Compound & Symmetry & System & Functional & Remark & Result & measured \\
\hline
orthorhombic Ca$_{4}$BiTe$_{2}$Br & Cccm & - & r²SCAN & - & volume per atom 32 A^3/atom & - \\
orthorhombic SrCo$_{2}$GeP & Fmm2 & ordered, space group Fmm2 & PBEsol & - & formation energy per atom -0.7 eV/atom & - \\
SbS2 & C2/m & - & rev-vdW-DF2 & - & volume per atom 23 A^3/atom & - \\
alpha-O & C2/m & -1% uniaxial strain along [010] & PBEsol+SOC & doubtful: a reported test of magnetic order or of stability may not show what is said of it & magnetic moment per atom 1.0 μ_B/atom & - \\
trigonal SnPtS$_{3}$Te & P3m1 & - & rev-vdW-DF2 & - & volume per atom 23 A^3/atom & - \\
GaAl3B2N6 & P3m1 & at 10 GPa & r²SCAN & - & volume per atom 9 A^3/atom & - \\
CeCoGeH & P4/nmm & -2.4% biaxial strain in the (110) plane & r²SCAN & doubtful: the average over energy may be far from the value at the Fermi level itself, and can even change the other way & near-Fermi-level density of states (DOS, window half-width ≈ 0.2 eV) 0.896 states/eV per atom & - \\
monoclinic C$_{5}$Cl$_{2}$BrI$_{2}$N & P2$_{1}$/c & - & DD-PBE0+SOC & - & computed direct band gap 4.347 eV & - \\
trigonal ScHfTaO$_{6}$ & P$\bar{3}$1c & - & r²SCAN & - & electron band mass 1.20 m_e & - \\
orthorhombic Cu$_{2}$ZnSiTe$_{4}$ & Aem2 & - & PET-MAD-S 1.6 (machine-learned potential) & - & energy relative to the I$\bar{4}$2m ordering 5.801 meV per atom & - \\
FeGa4 & P4/mmm & - & HSE06 & doubtful & volume per atom 18 A^3/atom & - \\
AgPd2Zn & Fm-3m & started as Fm-3m & r²SCAN & - & volume per atom 15 A^3/atom & - \\
orthorhombic lutetium sulfide & Pnma & same cell size and shape as Sb$_{2}$S$_{3}$ & r2SCAN+D3(BJ) & - & median energy of optical transitions 5.687 eV & - \\
monoclinic BaPtP$_{6}$ & C2/m & - & MS2 & doubtful: it includes the strain energy of another functional's geometry & formation energy per atom -0.5 eV/atom & - \\
monoclinic Y$_{3}$Ag$_{4}$Al$_{2}$ & C2/m & - & r²SCAN & - & ρ 6.374 g/cc; ⟨d$_{NN}$⟩ 2.776 angstrom; lattice parameter a 10.80 angstrom; b-axis length 4.595 angstrom; cell length c 8.724 angstrom; lattice parameter β (conventional cell) 115.1 degrees & - \\
tetragonal ZrTiZnGa & I$\bar{4}$m2 & - & PET-OMat-S (machine-learned potential) & - & bulk modulus B 105 GPa & - \\
rhombohedral ZrSn$_{2}$S$_{3}$Se$_{3}$ & R3 & - & rev-vdW-DF2 & - & volume per atom 25 A^3/atom & - \\
orthorhombic Hf$_{3}$Zr$_{2}$MnGaSb$_{2}$ & Amm2 & ferromagnetic (100) planes stacked antiferromagnetically & PBEsol & - & magnetic moment per atom 0.0 μ_B/atom & - \\
Ba2H3Br & P-3m1 & - & HSE06 & - & computed energy band gap 3.1 eV & - \\
tetragonal HfAuMn & I4mm & - & r²SCAN & not the ground state & formation energy per atom -0.4 eV/atom & - \\
monoclinic In$_{2}$AlF$_{6}$ & C2/m & - & r²SCAN & - & volume per atom 14 A^3/atom & - \\
Ir2Ta & Pnma & - & SevenNet-0 (machine-learned potential) & - & volume per atom 16 A^3/atom & - \\
ilmenite-type ZnGeO3 & R-3 & +3% shear strain between [1-100] and [0001] & LDA & doubtful & m$_{h}$* (harmonic average over directions) 2.381 m_e & - \\
cubic Ba$_{2}$SrRuO$_{6}$ & Fm$\bar{3}$m & - & PBEsol & - & magnetic moment per atom 0.2 μ_B/atom & - \\
monoclinic ZnAlGaSe$_{2}$Te$_{2}$ & C2 & - & HSE03 & - & computed direct band gap 2.028 eV & - \\
gamma-tellurium dioxide & - & sheared by +4.5% between the [010] and [100] axes & HSE06 & - & computed energy band gap 4.2 eV & unstrained TeO2 (α, P41212): optical gap 3.75 eV \\
hexagonal MnFe & P$\bar{6}$m2 & P$\bar{6}$m2 ordering, 64% unlike pairs & HSE06 & - & near-Fermi-level density of states (DOS, window half-width ≈ 0.2 eV) 0.345 states/eV per atom; spin polarisation in the vicinity of the Fermi level -33.87 %; largest on-site spin moment 3.902 μ_B & - \\
YNi4B & P6/mmm & +0.5% biaxial strain in the (0001) plane & r²SCAN & - & volume per atom 12 A^3/atom & - \\
monoclinic PdGa$_{2}$F$_{8}$ & C2/m & - & rev-vdW-DF2 & - & formation energy per atom -2.0 eV/atom & - \\
monoclinic Ge$_{2}$SnC$_{2}$ & C2/m & - & r²SCAN & - & lattice parameter a 13.77 angstrom; b-axis length 3.029 angstrom; cell length c 7.818 angstrom; ρ 6.436 g/cc; ⟨d$_{NN}$⟩ 1.883 angstrom; lattice parameter β (conventional cell) 114.3 degrees & - \\
mu-Ta$_{7}$Fe$_{6}$ & - & - & v2-sregTM & - & magnetic moment per atom 0.6 μ_B/atom & - \\
hexagonal SiSn & P6$_{3}$/mmc & - & GFN1-xTB (tight binding) & doubtful: it relaxed to a cell whose proportions differ from the given one's by over 8% & volume per atom 19 A^3/atom & - \\